First-principles data

According to OFR2, ruthenium on the hafnium site in Hf2Si (I4/mcm, no. 140) (1 out of 16) has a near-Fermi-level density of states (DOS, window half-width ≈ 0.4 eV) of 0.513 states/eV per atom. At the HSE06 level, the Ru2NiAl2(110) surface (I4mm, no. 107) (film thickness 8.3 Å) shows a calculated band gap of 0.00 eV. At the LDA level, a neutral missing mercury atom (site 2 of 2) in HgZn2S3 (R3, no. 146) (24-atom host supercell, chemical potentials taken from the elemental phases) (remark: doubtful: it includes the strain energy of another functional's geometry) shows a formation energy of 3.13 eV. At the LDA level, the YMoN3(110) surface (Pmc21, no. 26) (film thickness 12.1 Å) shows an electron affinity (EA) of 4.92 eV.